Relaxed structures from a DFT study of the ligand transfer F* + Si(CH3)4 → CH3* + SiF(CH3)3, which hands CH3 to a top Hf atom (originally bonded to 6 F) on HfF4(100)

They can include metastable forms and reference structures, such as a clean host or a free molecule. Learned potentials proposed many of the starting structures, and made any amorphous part.

A slab (C4F128H12Hf32Si), relaxed in r2SCAN+rVV10 with the first 54 atoms held:
177
Lattice="12.5099 0 0 -3.1301 12.1119 0 0 0 32.5" pbc="T T F"
F 6.862 3.337 6
F -0.847 4.198 6.009
F -0.958 9.393 6
F 3.844 10.254 6.009
F 12.185 1.041 6.611
F 3.534 3.062 6.595
F 4.365 7.097 6.611
F 8.224 9.118 6.595
F 9.27 5.714 6.898
F 1.45 11.769 6.898
F 7.005 0.626 7.086
F -0.815 6.682 7.086
F 9.272 3.13 7.294
F 1.452 9.186 7.294
Hf 7.364 2.529 7.61
Hf 10.753 4.718 7.566
Hf -0.456 8.585 7.61
Hf 2.933 10.774 7.566
F 1.586 2.205 8.095
F 6.276 8.261 8.095
F 4.196 5.037 8.199
F 8.885 11.093 8.199
F 5.468 2.561 8.308
F 10.158 8.617 8.308
F 11.482 2.902 8.389
F 3.661 8.958 8.389
Hf -0.117 1.059 8.47
Hf 3.429 3.119 8.461
Hf 4.573 7.115 8.47
Hf 8.118 9.175 8.461
F 7.421 4.031 8.985
F -0.319 5.206 9.028
F -0.399 10.087 8.985
F 4.371 11.262 9.028
F 1.973 4.347 9.243
F 6.662 10.404 9.243
F 10.512 0.708 9.254
F 3.602 1.217 9.28
F 8.157 1.512 9.276
F 6.129 6.044 9.302
F 2.691 6.764 9.254
F 8.292 7.274 9.28
F 0.337 7.568 9.277
F -1.691 12.1 9.302
F 9.638 5.04 9.384
F 1.818 11.096 9.384
F 0.243 1.979 10.409
F 4.248 3.604 10.396
Hf 7.881 5.522 10.368
Hf 1.084 5.927 10.354
F 4.932 8.034 10.41
F 8.938 9.661 10.396
Hf 0.06 11.578 10.368
Hf 5.774 11.983 10.354
F 7.16 0.314 11.421
F 0.61 4.203 11.45
F 6.289 4.599 11.415
F 2.782 5.401 11.413
F -0.67 6.361 11.404
F -1.536 10.657 11.411
F 7.467 11.457 11.415
F 4.665 0.402 11.497
F 2.288 0.923 11.518
F 9.434 1.512 11.521
F 8.669 3.912 11.463
F 9.35 6.439 11.512
F 6.979 6.979 11.524
F 1.619 7.564 11.518
F 0.836 9.969 11.457
F 5.3 10.259 11.452
F 0.002 0.39 12.346
Hf 0.916 2.274 12.334
Hf 4.388 4.429 12.313
F 4.694 6.448 12.347
Hf 5.604 8.326 12.335
Hf 9.074 10.484 12.31
F 2.788 3.083 12.363
F 7.47 9.14 12.37
F 5.172 2.577 12.742
F 11.423 2.57 12.717
F 3.603 8.631 12.701
F 9.854 8.626 12.732
F 2.507 10.813 13.047
Hf 5.953 0.713 13.113
F 7.553 2.063 13.126
Hf 9.429 2.869 13.128
F 10.345 4.753 13.094
Hf 10.658 6.768 13.109
F -0.269 8.129 13.073
Hf 1.611 8.927 13.121
F 0.902 3.62 13.925
F 5.695 4.777 13.934
F -0.192 5.794 13.919
F 5.574 9.672 13.931
F -2.122 10.813 13.918
F 4.013 0.513 13.981
F 9.73 0.967 14.016
F 1.614 1.22 14.026
F 8.091 4.211 13.99
F 3.177 4.916 13.965
F 8.721 6.599 14.009
F 1.92 7.058 14.036
F 0.261 10.231 14.021
F 7.865 10.968 13.973
F 4.45 11.824 13.953
F 6.289 7.275 14.054
F -1.709 7.5 15.034
F 2.372 9.291 15.027
F 6.052 1.431 15.051
F 10.158 3.175 15.056
Hf 1.442 5.273 15.078
Hf 7.169 5.692 15.098
Hf 6.109 11.322 15.068
Hf -0.67 11.738 15.085
F 2.306 3.665 16.041
F 7.024 9.704 16.005
F 8.309 0.783 16.139
F -0.186 4.424 16.119
F -2.451 12.096 16.125
F 6.781 3.88 16.15
F 8.919 5.199 16.197
F 5.429 5.936 16.25
F 0.512 6.816 16.18
F -1.095 9.98 16.194
F 4.546 10.47 16.195
F 1.079 11.27 16.197
F 2.829 1.169 16.405
F 2.822 6.069 16.412
F 7.519 7.204 16.444
F 7.445 12.091 16.468
Hf 6.869 2.001 16.975
Hf 10.472 4.1 16.979
Hf -0.936 8.06 16.974
F 9.555 8.454 17.046
Hf 2.638 10.159 16.974
F 11.524 2.261 17.117
F 4.868 2.469 17.117
F 3.581 8.299 17.079
F 6.19 0.069 17.34
F 8.796 2.892 17.295
F 10.89 6.119 17.345
F 0.949 8.971 17.256
Hf 12.025 0.434 17.832
Hf 7.637 8.831 17.832
Hf 2.85 2.669 17.867
Hf 4.226 6.519 17.86
F 3.812 4.523 18.123
F 5.79 7.805 18.135
F 8.972 10.556 18.123
F 1.299 1.145 18.378
F 1.364 3.703 18.476
F 6.531 10.227 18.541
F 10.61 4.016 18.844
F -1.004 8.259 18.837
F 2.747 10.082 18.843
F 6.847 2.183 18.851
H 5.916 4.501 19.038
H 6.796 6.07 19.299
F 3.15 6.893 19.356
F 8.204 7.907 19.385
F 11.129 0.719 19.451
F 3.607 2.035 19.473
C 6.054 5.371 19.676
H 5.112 5.86 19.963
H 8.486 3.319 20.475
H 9.086 4.946 20.808
C 8.427 4.156 21.172
H 5.55 2.567 21.27
Si 6.683 4.761 21.385
C 5.534 3.414 21.958
H 4.501 3.765 22.028
H 8.826 3.814 22.131
H 7.24 7.061 22.111
C 6.626 6.249 22.508
H 5.608 6.625 22.633
H 5.827 3.052 22.946
H 7.009 6 23.501
